At the r2SCAN level, orthorhombic Sc<sub>6</sub>Zn<sub>2</sub>In (Immm, No. 71) shows a magnetic moment per atom of 0.00 μ_B/atom. At the r2SCAN+U+rVV10 level, monoclinic LiTl<sub>2</sub>VCl<sub>6</sub> (C2/m, No. 12) shows a magnetic moment per atom of 0.00 μ_B/atom. According to r2SCAN, Ba4GaNb3O12 (Im-3m) has a magnetic moment per atom of 0.10 μ_B/atom. At the r2SCAN level, tetragonal LaZnSi (I-4m2, No. 119) shows a magnetic moment per atom of 0.08 μ_B/atom. At the r2SCAN level, tetragonal ZrRu<sub>4</sub>Zn<sub>2</sub>Ge (P4/mmm, No. 123) shows a magnetic moment per atom of 0.14 μ_B/atom. According to r2SCAN, monoclinic Zr<sub>2</sub>MnSi<sub>2</sub> (C2/m, No. 12) has a magnetic moment per atom of 0.00 μ_B/atom. At the r2SCAN level, FeCoAl2 (I4/mmm) shows a magnetic moment per atom of 0.00 μ_B/atom. At the r2SCAN level, cubic NaEuHfNbO<sub>6</sub> (F-43m, No. 216) shows a magnetic moment per atom of 0.70 μ_B/atom. According to r2SCAN+U, NiSO4 (Pmn21) has a magnetic moment per atom of 0.00 μ_B/atom. According to r2SCAN+U, Ba2CeCrO6 (I4/mmm) has a magnetic moment per atom of 0.00 μ_B/atom. According to r2SCAN, rhombohedral NiPd<sub>6</sub>Sb<sub>2</sub> (R-3m, No. 166) has a magnetic moment per atom of 0.00 μ_B/atom. According to r2SCAN+U, monoclinic Cu<sub>5</sub>Zn<sub>4</sub>Te<sub>3</sub>O<sub>18</sub> (C2/c, No. 15) has a magnetic moment per atom of 0.00 μ_B/atom. According to r2SCAN, hexagonal VSn<sub>2</sub> (P6<sub>2</sub>22, No. 180) has a magnetic moment per atom of 0.00 μ_B/atom. At the r2SCAN level, cubic ZrNi<sub>4</sub>Ir (F-43m, No. 216) shows a magnetic moment per atom of 0.28 μ_B/atom. At the r2SCAN level, tetragonal K<sub>2</sub>NbF<sub>6</sub> (P4<sub>2</sub>/mnm, No. 136) shows a magnetic moment per atom of 0.11 μ_B/atom. At the r2SCAN level, triclinic AcNiPuS<sub>4</sub> (P-1, No. 2) shows a magnetic moment per atom of 0.00 μ_B/atom. At the r2SCAN level, hexagonal Ce<sub>7</sub>Rh<sub>3</sub> (P6<sub>3</sub>mc, No. 186) shows a magnetic moment per atom of 0.80 μ_B/atom. At the r2SCAN level, orthorhombic MnPd<sub>3</sub>Pt<sub>2</sub> (Cmmm, No. 65) shows a magnetic moment per atom of 0.00 μ_B/atom. At the r2SCAN level, orthorhombic Co<sub>14</sub>NiPd (Amm2, No. 38) shows a magnetic moment per atom of 1.63 μ_B/atom. At the r2SCAN+rVV10 level, tetragonal Sr<sub>2</sub>CaAlO (P4/mmm, No. 123) shows a magnetic moment per atom of 0.00 μ_B/atom. According to r2SCAN, NaCaMnH6 (F-43m) has a magnetic moment per atom of 0.00 μ_B/atom. At the r2SCAN level, Ta3V3Pt2 (Pmm2) shows a magnetic moment per atom of 0.07 μ_B/atom. At the r2SCAN level, orthorhombic KCuAlF<sub>6</sub> (Pnma, No. 62) shows a magnetic moment per atom of 0.00 μ_B/atom. According to r2SCAN, tetragonal Sc<sub>5</sub>Co<sub>2</sub>In<sub>2</sub>Ga (P4/mbm, No. 127) has a magnetic moment per atom of 0.00 μ_B/atom.